Calculated properties

compound	symmetry	system	theory	result
Ni6CoMn	C2/m, no. 12	neutral Co_Mn defect, 32-atom supercell	GGA-PBEsol	DOS near EF (about ±0.4 eV) 1.332 states/eV per atom; DOS spin polarization near EF -44.86 %; total spin magnetic moment of the cell 32.5 Bohr magnetons; largest atomic spin magnetic moment 3.087 Bohr magnetons
EuLiH3	Pm-3m, no. 221	Na_Li defect, 1-in-7 replacement	HSE03	DOS near EF (about ±0.4 eV) 0.004 states/eV per atom; total spin magnetic moment of the cell 49 Bohr magnetons; largest atomic spin magnetic moment 6.882 Bohr magnetons